r2SCAN+rVV10 run on P₂Te in C2/m finished: plasma frequency = 4.02 eV, rms Fermi velocity = 6.98 ×10⁵ m/s, resistivity times mean free path = 23.8 ×10⁻¹⁶ Ω m², lowest plasma frequency = 1.95 eV, highest plasma frequency = 5.91 eV, resistivity times mean free path along best axis = 12.9 ×10⁻¹⁶ Ω m²
r2SCAN+U+rVV10 run on Mn₃LiRb₄Br₁₂ in Im-3m finished: plasma frequency = 1.23 eV, rms Fermi velocity = 2.73 ×10⁵ m/s, resistivity times mean free path = 95.4 ×10⁻¹⁶ Ω m², spin polarisation of current = 100 %